DFT results

Formula	Case	Method	Remark	Ta 4f7/2 CLS relative to the substrate component [eV]	Initial-state term of ΔE_B(Ta 4f7/2) relative to the substrate line [eV]	Relaxation contribution to the Ta 4f7/2 chemical shift with respect to the substrate peak [eV]
TaN(100) (cubic, clean, distorted)	surface Ta atom (bonded to 5 N, and to Cl of the adsorbate; 0.5 Å below the adsorbate-free surface's top heavy atom) beside reacted SiH3Cl (split into SiH2 (on N and Ta), H (on Ta) and Cl (on Ta)), adsorption density 0.65 nm⁻²	r²SCAN ΔSCF on r²SCAN+rVV10 geometries	its lab check passed, but had no case like this; the thin slab distorts; the surface is metastable, as it has a lower form; the slab is probably too thin, so it may be 0.4 eV off; other products may be lower	0.00	-0.14	0.14